We ran r2SCAN+rVV10 on orthorhombic Ti5NbC2As2 (space group Amm2, no. 38) (remark: doubtful: it includes the strain energy of another functional's geometry) and found that its E_f is -1.01 eV atom⁻¹.

We ran RPA@r2SCAN on tetragonal intermetallic Ti2MoNi (space group P4/mmm, no. 123) and found that its E_f is -0.22 eV atom⁻¹.

When monoclinic BaSrTiS4 (barium strontium titanium sulfide) (space group P2_1/m, no. 11) is calculated with DFT-PBEsol, the E_f is -1.84 eV atom⁻¹.

We ran DFT-r2SCAN on hexagonal intermetallic Sc3CoAl (space group P6_3/mmc, no. 194) and found that its E_f is -0.23 eV atom⁻¹.